(0001) face of beta-Si₃N₄ bearing 6.0 NH₂ and 6.0 NH species per square nanometre, C atom (in a molecule with no bond to the surface; bonded to 2 H, O and C; one of 3 alike) of intact adsorbed (3-aminopropyl)triethoxysilane, θ = 0.67 nm⁻² | PBEsol ΔSCF on r2SCAN+rVV10 geometries (remark: not checked against measurements) | core-level C 1s binding-energy shift (relative to C bonded to 2 H, O and C in gaseous APTES) -0.85 eV
α-cristobalite SiO2(101) with 4.9 single silanols per nm², C atom (bonded to 3 H and C; one of 9 alike) of intact adsorbed Ga(tBu)3, coverage 0.61 per nm² | PBEsol ΔSCF on r2SCAN+rVV10 geometries (remark: not checked against measurements) | core-level C 1s binding-energy shift (relative to C bonded to 3 H and C in gaseous Ga(tBu)3, a mean over 9 such atoms) -0.68 eV